AlInTe3 [P21/m, no. 11] by PET-OMAD-S+D3(BJ) (machine-learned potential) (remark: doubtful: it relaxed to a cell whose proportions differ from the given one's by over 8%) → GH 9.35 GPa, Young's modulus (Voigt–Reuss–Hill average) 25.02 GPa, νH 0.338, polycrystalline longitudinal sound velocity 2.593 km s⁻¹, polycrystalline transverse sound velocity 1.283 km s⁻¹, elastic Debye temperature θD 136.9 K